r²SCAN + spin-orbit coupling gives electron transport in ilmenite-type SnMgO3 a Seebeck coefficient at 900 K (doping 1e+18 per cm³) of -492 μV/K, a Seebeck coefficient at 900 K (doping 1e+19 per cm³) of -297 μV/K and a Seebeck coefficient at 900 K (doping 1e+20 per cm³) of -124 μV/K.